Calculated properties

PBE0-D3(BJ)//ωB97X-D3(BJ) predicts that the gas-phase dissociative ionization e⁻ + GeMe2Cl2 → GeMe2Cl⁺ + Cl + 2 e⁻ (remark: not checked against measurements) has a thermochemical threshold energy at 0 K of 11.15 eV.
B2GP-PLYP-D3(BJ)//ωB97X-D3(BJ) gives the gas-phase dissociative electron attachment e⁻ + AlH2(OiPr) → AlH(OiPr)⁻ + H (remark: not checked against measurements) a thermochemical threshold energy at 0 K of 2.45 eV.
B2GP-PLYP-D3(BJ)//ωB97X-D3(BJ) gives the reaction CrO₂I₂(g) + e⁻ → CrOI₂(g) + O⁻(g) (remark: not checked against measurements; the double hybrid and the other functionals disagree; spin-contaminated) a thermochemical threshold energy at 0 K of 4.80 eV.
PBE0-D3(BJ)//ωB97X-D3(BJ) predicts that the gas-phase dissociative electron attachment e⁻ + Sn(NEtMe)2 → Sn(NEtMe)⁻ + NEtMe (remark: not checked against measurements) has a thermochemical threshold energy at 0 K of 1.69 eV.
B2GP-PLYP-D3(BJ)//ωB97X-D3(BJ) gives dissociative ionization of gas-phase LaF₃ by electron impact to give LaF₂⁺ + F + 2e⁻ (remark: not checked against measurements) a thermochemical threshold energy at 0 K of 12.31 eV.
B2GP-PLYP-D3(BJ)//ωB97X-D3(BJ) predicts that the gas-phase dissociative electron attachment e⁻ + Sb(vinyl)2 → Sb(vinyl) + C2H3⁻ (remark: not checked against measurements) has a thermochemical threshold energy at 0 K of 2.10 eV.
r2SCAN-D4//ωB97X-D3(BJ) gives dissociative electron attachment to gas-phase FeF₂(CO)₂ producing FeF₂(CO)⁻ and CO (remark: not checked against measurements) a thermochemical threshold energy at 0 K of -1.44 eV.
PBE0-D3(BJ)//ωB97X-D3(BJ) gives the TiCl₃⁺ + SiH₃O + 2e⁻ channel in electron ionization of gas-phase TiCl₃(OSiH₃) (remark: not checked against measurements) a thermochemical threshold energy at 0 K of 13.54 eV.
CCSD(T)//ωB97X-D3(BJ) predicts that the gas-phase dissociative electron attachment e⁻ + SeCl(NHMe) → Se(NHMe)⁻ + Cl (remark: not checked against measurements) has a thermochemical threshold energy at 0 K of 1.13 eV.
ωB97M-V//ωB97X-D3(BJ) gives the Ge⁻ + F channel of DEA to gaseous GeF (remark: not checked against measurements) a thermochemical threshold energy at 0 K of 4.12 eV.
CCSD(T)//ωB97X-D3(BJ) gives dissociative ionization of gas-phase SFBr by electron impact to give SF⁺ + Br + 2e⁻ (remark: not checked against measurements) a thermochemical threshold energy at 0 K of 12.35 eV.
PBE0-D3(BJ)//ωB97X-D3(BJ) gives the gas-phase dissociative ionization e⁻ + AsH2(OSiMe3) → AsH(OSiMe3) + H⁺ + 2 e⁻ (remark: not checked against measurements) a thermochemical threshold energy at 0 K of 16.46 eV.